DFT-HSE06 predicts that dinickel boride (space group I4/mcm) (+2% equibiaxial strain in (001), other strain components zero) has a lowest zone-centre optic mode frequency (negative when imaginary) of 115.3 cm-1. DFT-r2SCAN gives AgCuIn (space group I4mm) a lowest zone-centre optic mode frequency (negative when imaginary) of 104.6 cm-1.